Computed values

At the transition-state theory on HSE06-D3(BJ)//r2SCAN+rVV10 level, Si2Cl6 adsorbed on a full inhibitor layer of (dimethylamino)trimethylsilane (bound by SiMe3(NMe2) + H* → SiC3H9* + C2H7N; 2.8 per nm²) on amorphous SiO2 film surface with an areal OH density of 4.1/nm² (1.45 nm² surface unit cell, gas-phase pressure of 10 Pa) (remark: not checked against measurements; one patch of a glass that a learned potential made; the slab has a lower form; with estimated vibrations) shows a log10 of the equilibrium fractional coverage by the intact molecule, ignoring reactions (400 °C) of -9.1.

According to transition-state theory on HSE06-D3(BJ)//r2SCAN+rVV10, Mo(CO)6 adsorbed on β-Si3N4(0001) with 6.0 Si-H and 6.0 NH per nm² (1.50 nm² cell, gas at 10 Pa) (remark: not checked against measurements) has a log10 of the equilibrium fractional coverage by the intact molecule, ignoring reactions (250 °C) of -7.8.

At the transition-state theory on rev-vdW-DF2//r2SCAN+rVV10 level, bis(ethylcyclopentadienyl)ruthenium adsorbed on a full inhibitor layer of pyridine (bound by pyridine → pyridine*; 2.5 per nm²), less one molecule per cell, on clean Ru(0001) surface (1.57 nm² surface unit cell, gas-phase pressure of 10 Pa) (remark: not checked against measurements; with estimated vibrations) shows a log10 of the equilibrium fractional coverage by the intact molecule, ignoring reactions (250 °C) of -5.0.

At the transition-state theory on optB88-vdW//r2SCAN+rVV10 level, MoCl5 adsorbed on a full inhibitor layer of hexafluoroacetylacetone (enol) (bound by Hhfac + OH* → C5HO2F6* + H2O; 2.7 per nm²), less one molecule per cell, on amorphous Al2O3 film surface with an areal OH density of 7.2/nm² (1.11 nm² surface unit cell, gas-phase pressure of 10 Pa) (remark: not checked against measurements; one patch of a glass that a learned potential made; the slab has a lower form; with estimated vibrations) shows a log10 of the equilibrium fractional coverage by the intact molecule, ignoring reactions (400 °C) of -7.0.

At the transition-state theory on optB88-vdW//r2SCAN+rVV10 level, RuO4 adsorbed on TiN(111), with a full layer of NH in the places of the next N (0.93 nm² cell, gas at 10 Pa) (remark: not checked against measurements; a structure isn't fully relaxed; includes a rearrangement of the surface) shows a log10 of the equilibrium fractional coverage by the intact molecule, ignoring reactions (250 °C) of 0.0.

At the transition-state theory on rev-vdW-DF2//r2SCAN+rVV10 level, tetrakis(dimethylamido)zirconium adsorbed on a full inhibitor layer of acetylacetone (enol) (bound by Hacac → C5H7O2* + ½ H2; 2.7 per nm²), less one molecule per cell, on clean W(110) surface (1.48 nm² surface unit cell, gas-phase pressure of 10 Pa) (remark: not checked against measurements; with estimated vibrations) shows a log10 of the equilibrium fractional coverage by the intact molecule, ignoring reactions (250 °C) of -13.6.